Computed values

SrPt5 (P6/mmm) by r²SCAN → shear modulus 74.5 GPa, Young modulus 196 GPa, Poisson ratio (ν) 0.31, ρ_calc 15.7 g cm⁻³, inverse volume compressibility 173 GPa, AU 0.16 [experimental value: density = 16.14 g/cm³ (Cu5Ca type)]
orthorhombic Li2CdSnS4 (Pmn21) by r²SCAN → shear modulus 16.3 GPa, Young modulus 43.0 GPa, Poisson ratio (ν) 0.32, ρ_calc 3.39 g cm⁻³, inverse volume compressibility 39.0 GPa, AU 0.27